Computed values

1. Pt(111)/Ta(111) interface, lattice match 3: r2SCAN+rVV10 work of separation 6.01 J m⁻², shortest film–substrate distance 2.54 angstrom, contact potential difference (CPD) 1.83 eV
2. ZnSb(100)/Ge(100) interface: r2SCAN+rVV10 work of separation 1.27 J m⁻², shortest film–substrate distance 2.61 angstrom, interface dipole Δ 0.0824 eV
3. Ag(100)/NdSe(100) interface: r2SCAN+rVV10 work of separation 1.37 J m⁻², shortest film–substrate distance 3.29 angstrom, contact potential difference (CPD) 1.73 eV
4. Cmcm BaPd(010) on P21/c ZrO2(110): r2SCAN+rVV10 (remark: this method failed a lab check: work of separation) work of separation 0.939 J m⁻²
5. LiTa3O8(010)/Ca2Si(100) interface, lattice match 3: r2SCAN+rVV10 work of separation 1.66 J m⁻², shortest film–substrate distance 2.30 angstrom, interface dipole Δ 1.74 eV
6. trigonal La2O3(0001)/AlP(111)A interface: r2SCAN+rVV10 work of separation 1.88 J m⁻², shortest film–substrate distance 1.84 angstrom, interface dipole Δ -1.57 eV
7. Cu2SnTe3(010)/ZrSiS(001) interface: r2SCAN+rVV10 work of separation 0.290 J m⁻², shortest film–substrate distance 3.27 angstrom, contact potential difference (CPD) -0.388 eV
8. Fm-3m Ag(100) on Fd-3m NdMg2(100): r2SCAN+rVV10 work of separation 2.11 J m⁻², shortest film–substrate distance 2.67 angstrom, contact potential difference (CPD) 1.05 eV
9. P-43m Cu3NbSe4(110) on P21/c La2Si2O7(011): r2SCAN+rVV10 work of separation 0.959 J m⁻², shortest film–substrate distance 1.94 angstrom, interface dipole Δ 1.47 eV
10. TmOI(001)/SrH2(001) interface: r2SCAN+rVV10 work of separation 0.222 J m⁻², shortest film–substrate distance 3.10 angstrom, interface dipole Δ -0.448 eV
11. F-43m SiC(110) on P-3m1 Ge2Sb2Te5(0001): r2SCAN+rVV10 work of separation 0.979 J m⁻², shortest film–substrate distance 2.13 angstrom, interface dipole Δ 0.608 eV
12. tetragonal MoO2(100)/bcc W(110) interface, lattice match 3: r2SCAN+rVV10 work of separation 3.32 J m⁻², shortest film–substrate distance 1.88 angstrom, contact potential difference (CPD) 1.39 eV
13. TlAgTe(001)/InP(111)A interface, lattice match 2: r2SCAN+rVV10 work of separation 0.797 J m⁻², shortest film–substrate distance 2.45 angstrom, interface dipole Δ -0.742 eV
14. Au(100)/Sr3Ti2O7(001) interface: r2SCAN+rVV10 (remark: this method failed a lab check: work of separation) work of separation 0.806 J m⁻²
15. BL YCl3: r2SCAN+rVV10 work of separation 0.140 J m⁻², shear stiffness per unit area 8.58 GPa/nm, interlayer gap d_gap (nucleus to nucleus) 2.96 angstrom
16. Pt2Si(101)/Sr2ZnN2(110) interface: r2SCAN+rVV10 (remark: this method failed a lab check: work of separation) work of separation 1.86 J m⁻²
17. I-42m Cu2CdSiTe4(001) on F-43m InAs(100): r2SCAN+rVV10 work of separation 1.07 J m⁻², shortest film–substrate distance 2.36 angstrom, interface dipole Δ -0.523 eV
18. Ga-terminated Ti2GaC(0001) covered by Zn(0001): r2SCAN+rVV10 work of separation 1.82 J m⁻², contact angle θ 0 deg, metal–substrate distance 2.27 angstrom
19. Sr2Ta2O7(010)/ZnSe(110) interface: r2SCAN+rVV10 work of separation 0.786 J m⁻², shortest film–substrate distance 2.08 angstrom, interface dipole Δ -1.38 eV
20. BP(100)/Te(10-10) interface: r2SCAN+rVV10 work of separation 1.84 J m⁻², shortest film–substrate distance 2.26 angstrom, interface dipole Δ 0.356 eV
21. P3121 GeO2(10-10) on Fm-3m ZrO2(110): r2SCAN+rVV10 work of separation 2.14 J m⁻², shortest film–substrate distance 1.72 angstrom, interface dipole Δ 2.17 eV
22. AlP(100)/RbNdS2(10-14) interface, lattice match 2: r2SCAN+rVV10 work of separation 0.339 J m⁻², shortest film–substrate distance 2.14 angstrom, interface dipole Δ 1.53 eV
23. cubic HfO2(110)/MgNb2O6(010) interface: r2SCAN+rVV10 work of separation 2.03 J m⁻², shortest film–substrate distance 1.88 angstrom, interface dipole Δ -0.949 eV
24. Fe3Al(111)/Fe(111) interface, lattice match 3: r2SCAN+rVV10 work of separation 6.17 J m⁻², shortest film–substrate distance 2.42 angstrom, contact potential difference (CPD) -0.0557 eV